[r²SCAN] HfZr₂N (hafnium zirconium nitride) [C2]: average distance between Hf and its 2 nearest neighbours = 2.236 Å, average distance between Zr and its 2 nearest neighbours = 2.267 Å